At the hybrid DFT (HSE06) level, the (100) surface of MgCd2S2Se (Imm2) (6.2 Å film) shows an ionization potential of 6.5 eV.
At the r²SCAN+rVV10 level, the (11-20) trigonal IrCdRbCl6 surface (P312) (13.0 Å film) shows an ionization potential of 6.5 eV.
At the DFT-PBEsol level, the (010) monoclinic Ga5PAs3Sb surface (Cm) (4.0 Å film) shows an ionization potential of 5.2 eV.
According to r²SCAN+D3(BJ)-ATM, the (010) monoclinic AgRb2Cl7 surface (C2/m) (10.3 Å film) has an ionization potential of 7.2 eV.
At the HLE16 level, the (010) monoclinic Sc3NO3 surface (P21/m) (7.8 Å film) shows an ionization potential of 5.7 eV.
At the DFT-PBEsol level, the (001) monoclinic Ag2SO3 surface (P21/c) (14.1 Å film) shows an ionization potential of 6.1 eV.
According to DFT-PBEsol, the (110) tetragonal Al2SiTe surface (I-42d) (18.9 Å film) has an ionization potential of 4.9 eV.
At the DFT (r2SCAN) level, the (100) orthorhombic Ga2BN3 surface (Imm2) (4.4 Å film) shows an ionization potential of 5.5 eV.
At the r²SCAN+D3(BJ)-ATM level, the (010) monoclinic Zr2Lu2O7 surface (C2/m) (9.2 Å film) shows an ionization potential of 6.3 eV.
According to hybrid DFT (HSE06), the (11-20) trigonal AlCaSiH surface (P3m1) (10.3 Å film) has an ionization potential of 4.5 eV.
According to r²SCAN+D3(BJ), a sheet of hexagonal TiS2 (P63mc) (1 layer) has an ionization potential of 6.1 eV.
At the SCAN level, a sheet of monoclinic HBiSe2O6 (Cc) (3 layers) (remark: doubtful) shows an ionization potential of 5.8 eV.